Calculated properties

| Crystal | Space group | Case | Functional | Remark | Result |
|---|---|---|---|---|---|
| amorphous In-Ga-Zn oxide (In:Ga:Zn = 5:1:3) | - | In atom (bonded to 4 O; 3.06 Å from the defect) at interstitial H (charge +1; as a hydroxyl; nearest metals In at 2.5 Å, Ga at 2.5 Å, Zn at 2.9 Å, In at 2.9 Å and In at 3.1 Å) | LAK on r2SCAN geometries | such values missed their lab check, which had only other elements; a learned potential made the glass; includes a lasting rearrangement of the glass | quadrupole coupling C_Q of ¹¹⁵In 250 MHz |
| α-cristobalite SiO2(101) with 4.9 single silanols per nm² | - | band of the rock of CH3 bonded to Si (mixed with the antisymmetric Si-C stretch of CH3 bonded to Si; the 3rd highest in wavenumber of 3 such; 2 modes per cell) at the reacting site before the step O-SiMe3* + ZrCl4 → O-ZrCl3* + SiMe3Cl (earlier: SiMe3(NMe2) binds at O-H and loses NMe2 as HNMe2), 1.6 nm² cell | rev-vdW-DF2 | such values missed their lab check in r2SCAN+rVV10; less sure, as it couples to atoms that were held | harmonic wavenumber (intensity-weighted mean) 659 cm-1 |
| zinc-blende boron nitride | - | Mg at the B position paired with Mg at the B position, charge -1, spin 1/2, about C2v symmetry, nucleus: N with 4 B at 1.55 to 1.57 Å, 5.15 Å from the atom with the most spin, mean of 2 alike | HSE06 | - | isotropic ¹⁴N hyperfine coupling a 1.43 MHz; axial ¹⁴N hyperfine coupling b (A∥ = a + 2b) 0.79 MHz; quadrupole coupling eQVzz/h of ¹⁴N -0.28 MHz; field-gradient asymmetry η 0.03; net spin on the atom (in its Voronoi cell) 0.011 electrons; net s spin on the atom (in its PAW sphere) 0.001 electrons |
| 4H-silicon carbide | - | Al at the Si position paired with a C-on-Si antisite defect, in its lowest form at each charge | HSE06 | not checked against measurements | relaxation volume (charge -1, Fermi level at the valence band top) -6.3 Å³; relaxation volume (charge -1, Fermi level at the conduction band bottom) -6.7 Å³; slope of the formation energy with tensile biaxial strain in the (001) plane (charge -1, Fermi level at the valence band top) 191 meV/%; slope of the formation energy with tensile strain under uniaxial stress along [100] (charge -1, Fermi level at the valence band top, minimum over orientations) 62 meV/%; slope of the formation energy with tensile strain under uniaxial stress along [100] (charge -1, Fermi level at the valence band top, maximum over orientations) 84 meV/% |
| tetragonal ordered In0.5Al0.5P | No. 115 | W at the Al position | HSE06 | - | lowest stable charge -1 e |
| the L10 TiAl(101) / 2.9 O atoms per nm² / L10 TiAl(101) junction | - | listed from the bottom up, close-packed rows parallel, the two leads aligned | PBEsol + Landauer transport | the same calculation in r2SCAN missed its lab check on sharp joins of pure metals; an idealized interface; its magnetic state is unsure | specific resistance of one spin channel alone (spin up) 3.36 fΩ m²; specific resistance of one spin channel alone (spin down) 3.36 fΩ m² |
| hydroxylated α-Al2O3(0001) with a bridging OH density of 15.3 nm⁻² | - | band of the wag of CH2 bonded to C and Zn (mixed with the rock of CH3 bonded to C; one mode per cell) at the reacting site after the step O-SiMe3* + ZnEt2 → O-ZnEt* + SiMe3Et (earlier: SiMe3(NMe2) binds at O-H and loses NMe2 as HNMe2), 1.4 nm² cell | PBEsol | not checked against measurements; another conformer than in r2SCAN+rVV10; the product may have lower forms; rough, from few k-points | infrared intensity (per cell, summed over both in-plane directions) 0.1 km/mol |
| fluorinated monoclinic HfO2(-111) surface (18.3 F/nm²) | - | surface Hf atom (bonded to 4 O and 4 F; 2.4 Å below the adsorbate-free surface's top heavy atom; one of 3 alike) beside intact adsorbed Sn(NMe2)4, coverage 0.76 per nm² | r2SCAN on r2SCAN+rVV10 geometries | the surface is metastable, as it has a lower form; a bond of the surface opens | Bader charge of Hf (ground state) 2.72 e; Bader charge of Hf (with the core hole, counting its charge) 2.89 e; range of the initial-state Hf 4f7/2 shifts over the like atoms (highest less lowest) 0.19 eV |